{"formula": "PtAuAg2", "sg": "C2/m", "case": "(010) surface, 4.2 Å film", "xc": "HSE06", "remark": "doubtful: it includes the strain energy of another functional's geometry", "surface energy [J/m²]": 1.19}
{"formula": "PuNiC₂(010) slab", "sg": "Amm2", "case": "d_slab = 9.0 Å", "xc": "rVV10", "remark": "doubtful: it includes the strain energy of another functional's geometry", "surface energy [J/m²]": 2.14}
{"formula": "IrAg₂CuAl₄(112̄0) slab", "sg": "P3m1", "case": "d_slab = 8.4 Å", "xc": "GGA-PBEsol", "remark": "doubtful: the cells may differ in a second way, such as a distortion that only some of them made, so their differences needn't come from the stated change", "surface energy [J/m²]": 1.42}
{"formula": "AgCd2GaO4", "sg": "I-42m", "case": "(100) surface, 7.7 Å film", "xc": "r²SCAN", "surface energy [J/m²]": 1.24}
{"formula": "W2MoGe2Si4", "sg": "I4mm", "case": "(110) surface, 4.6 Å film", "xc": "rev-vdW-DF2", "remark": "doubtful: it includes the strain energy of another functional's geometry", "surface energy [J/m²]": 2.16}
{"formula": "ordered Ga₀.₈Al₀.₂As₀.₂Sb₀.₈(010) slab", "sg": "Cm", "case": "d_slab = 6.4 Å", "xc": "LDA", "remark": "doubtful: it includes the strain energy of another functional's geometry", "surface energy [J/m²]": 0.72}
{"formula": "RaCoO₆At(112̄0) slab", "sg": "P312", "case": "d_slab = 10.4 Å", "xc": "HSE06", "surface energy [J/m²]": 0.88}
{"formula": "RbLi₂YCl₆(112̄0) slab", "sg": "R3̄", "case": "d_slab = 6.5 Å", "xc": "rev-vdW-DF2", "remark": "doubtful: it includes the strain energy of another functional's geometry", "surface energy [J/m²]": 0.28}
{"formula": "In4AlPSb4", "sg": "Imm2", "case": "(100) surface, 8.9 Å film", "xc": "GGA-PBEsol", "surface energy [J/m²]": 0.44}
{"formula": "La₂RuCo₃(101̄0) slab", "sg": "P6₃/mmc", "case": "d_slab = 4.4 Å", "xc": "HSE06", "remark": "doubtful: it includes the strain energy of another functional's geometry", "surface energy [J/m²]": -0.21}
{"formula": "ordered Ga₀.₈Al₀.₂Sb(100) slab", "sg": "I4̄m2", "case": "d_slab = 8.7 Å", "xc": "HSE06", "surface energy [J/m²]": 0.55}
{"formula": "NaAuO₂(100) slab", "sg": "Cmcm", "case": "d_slab = 9.0 Å", "xc": "GGA-PBEsol", "surface energy [J/m²]": 0.24}
{"formula": "Mg2Pd5Al", "sg": "Pbam", "case": "(100) surface, 5.4 Å film", "xc": "HSE06", "remark": "doubtful: it includes the strain energy of another functional's geometry", "surface energy [J/m²]": 1.51}
{"formula": "Nb8Mn", "sg": "I4/mmm", "case": "(100) surface, 19.3 Å film", "xc": "optPBE-vdW", "remark": "doubtful: it includes the strain energy of another functional's geometry", "surface energy [J/m²]": 2.41}
{"formula": "Ag₂Pd₃Sn(010) slab", "sg": "C2/m", "case": "d_slab = 4.2 Å", "xc": "PET-OMAD-S (machine-learned potential)", "surface energy [J/m²]": 1.31}
{"formula": "Sr₄PbSe₅(100) slab", "sg": "I4/m", "case": "d_slab = 4.9 Å", "xc": "SevenNet-l3i5 (machine-learned potential)", "surface energy [J/m²]": 0.46}
{"formula": "CoCu₂(112̄0) slab", "sg": "P6̄m2", "case": "d_slab = 7.4 Å", "xc": "EAM (force field)", "surface energy [J/m²]": 1.88}
{"formula": "CaMnIrGe₂(100) slab", "sg": "I4̄m2", "case": "d_slab = 8.0 Å", "xc": "HISS", "remark": "doubtful: it includes the strain energy of another functional's geometry", "surface energy [J/m²]": 1.23}
{"formula": "Sc₄Ru₃Ga(101̄0) slab", "sg": "R3̄m", "case": "d_slab = 6.5 Å", "xc": "HSEsol", "remark": "doubtful: it includes the strain energy of another functional's geometry", "surface energy [J/m²]": 2.24}
{"formula": "Cu₆Zn₅Al(010) slab", "sg": "Cmmm", "case": "d_slab = 12.6 Å", "xc": "SOGGA", "remark": "doubtful: it includes the strain energy of another functional's geometry", "surface energy [J/m²]": 1.53}
{"formula": "SrAu₂P(100) slab", "sg": "I4̄m2", "case": "d_slab = 4.3 Å", "xc": "BEEF-vdW", "surface energy [J/m²]": 0.65}
{"formula": "Ba₂MgH₆(111) slab", "sg": "Fm3̄m", "case": "d_slab = 18.4 Å", "xc": "rev-vdW-DF2", "remark": "doubtful: it includes the strain energy of another functional's geometry", "surface energy [J/m²]": 0.41}
{"formula": "Ca2Ir2GaAl", "sg": "C2/c", "case": "(001) surface, 8.3 Å film", "xc": "HSE06", "remark": "doubtful: it includes the strain energy of another functional's geometry", "surface energy [J/m²]": 1.19}
{"formula": "ordered Sc₀.₂In₀.₆Ga₀.₂N(100) slab", "sg": "Imm2", "case": "d_slab = 5.2 Å", "xc": "MACE-MPA-0 (machine-learned potential)", "remark": "doubtful: the cells may differ in a second way, such as a distortion that only some of them made, so their differences needn't come from the stated change", "surface energy [J/m²]": 1.33}
{"formula": "ScNiAl4", "sg": "P21/m", "case": "(110) surface, 11.4 Å film", "xc": "GGA-PBEsol", "surface energy [J/m²]": 1.75}
{"formula": "MgZn3SeTe3", "sg": "Cm", "case": "(010) surface, 8.5 Å film", "xc": "LDA", "remark": "doubtful: it includes the strain energy of another functional's geometry", "surface energy [J/m²]": 0.41}
{"formula": "ordered Ga₁.₅Al₀.₅Se₀.₅Te₂.₅(010) slab", "sg": "Cm", "case": "d_slab = 6.2 Å", "xc": "r²SCAN", "surface energy [J/m²]": 0.36}
{"formula": "AgCu2PSe4", "sg": "I-42m", "case": "(100) surface, 14.3 Å film", "xc": "LDA", "remark": "doubtful: it includes the strain energy of another functional's geometry", "surface energy [J/m²]": 0.62}
{"formula": "Zr₂ZnSi(010) slab", "sg": "Amm2", "case": "d_slab = 7.6 Å", "xc": "PET-OMat-S (machine-learned potential)", "surface energy [J/m²]": 1.96}
{"formula": "Sr₂GeO₄(010) slab", "sg": "P2₁/m", "case": "d_slab = 14.6 Å", "xc": "AM05", "remark": "doubtful: it includes the strain energy of another functional's geometry", "surface energy [J/m²]": 0.59}
{"formula": "Sr₄SbTe₂Cl(100) slab", "sg": "I4/mmm", "case": "d_slab = 13.0 Å", "xc": "r²SCAN", "surface energy [J/m²]": 0.34}
{"formula": "ordered Cd₀.₇₅Zn₀.₂₅S₀.₅Te₀.₅(112̄0) slab", "sg": "P3m1", "case": "d_slab = 8.5 Å", "xc": "GGA-PBEsol", "surface energy [J/m²]": 0.24}